Simulation summary

* amorphous InGaZnO4 (cooled at 270 K/ps), O atom (bonded to 2 In and 2 Ga; 2.62 Å from the defect) at an O vacancy holding one H (charge -1; as H on metal; the missing O was bonded to 2 In and 2 Ga; nearest metals Ga at 1.8 Å, Ga at 2.3 Å, In at 2.5 Å, Zn at 3.4 Å and In at 3.5 Å): HSE06 on r²SCAN geometries (remark: such values missed their lab check; a learned potential made the glass; the structure isn't a minimum in HSE06; it may ionize in a larger cell; metals trap two of the electrons, and in HSE06 such forms are almost never as stable as charge +1; includes a lasting rearrangement of the glass) electric quadrupole coupling constant C_Q of the O-17 nucleus 4.18 MHz